Simulation summary

Q: What does PET-OMat-S (machine-learned potential) give for orthorhombic CaSn2Se2S (Amm2) (remark: doubtful: the cell and its end members may not have kept one structure)?
A: The alloy formation enthalpy from the I4/mmm parent compounds CaSn2S3 and CaSn2Se3 is 6.518 meV/atom.